Computed values

* self-trapped holes (a peroxide at charge +2) in amorphous Ga2O3, on atoms within a few Å of an O site at the top of the valence band, originally bonded to Ga at 1.87 Å, Ga at 1.98 Å, Ga at 2.07 Å, Fermi level at the conduction band minimum, against the perfect film: HISS (remark: a learned potential made the glass; not checked against measurements, and a related check on crystals missed; one site in one model) E_f (q = +2) 5.27 eV
* MoC (P-6m2), neutral Mo vacancy: optB86b-vdW on r2SCAN geometries (remark: not checked against measurements) E_form vs. elemental bulk Mo 6.09 eV